DFT results

PBE0-D3(BJ) gives the gas-phase reaction Ti(NMe2)4(NH3) → Ti(NMe2)4 + NH3 (remark: not checked against measurements; a ligand is only loosely held) a BDE_298 of 13.7 kJ mol⁻¹ and a molar reaction entropy Δ_rS_m at 298 K and 1 bar of 117 J/(mol K).
rev-vdW-DF2 gives the IrCl(CO)3(a) + SiH3(a) → Ir(CO)3(a) + SiH3Cl(a) step at the silicon-terminated (011) plane of IrSi (indexed with b < a < c) (remark: this method puts whole depositions too far uphill) a reaction energy at infinite separation of the adsorbed species of 0.76 eV.
PBEsol on HSE06 geometries predicts that a vacancy of Sn next to interstitial H in rutile SnO2 (space group P42/mnm) (charge -2, spin 1/2, about C1 symmetry, nucleus: Sn with 6 O at 2.05 to 2.08 Å, 4.0 Å from the atom with the most spin) (remark: the isotropic part lacks core polarization) has a Fermi contact term of the ¹¹⁹Sn hyperfine interaction of 34.5 MHz and an A_dip(¹¹⁹Sn) (A∥ = A_iso + 2A_dip) of -0.39 MHz.
RPBE gives an isolated Ru adatom on Mo(110) with 25% Cu in the top layer (remark: not checked against measurements; the added element's arrangement is assumed) a hopping diffusion barrier E_hop along the lowest-barrier direction of 1.016 eV and an activation energy for adatom exchange with a surface atom of 0.946 eV.